Calculated properties

crystal	space group	functional	result
SiPO3N	P1	r²SCAN	crystal density 2.48 g/cc; energy above the lowest-energy combination of other phases 55 meV per atom; E_coh per atom 5.64 eV/atom
Li2BeZnAs2	I-42d	r²SCAN	E_form -0.6 eV/atom
Be3AlPSe3(11-20) surface	R3m, #160	r²SCAN	ionisation energy 6.0 eV
Rb2K4O	P-6m2	r²SCAN, from the optical spectrum	plasma frequency of the conduction electrons 2.02 eV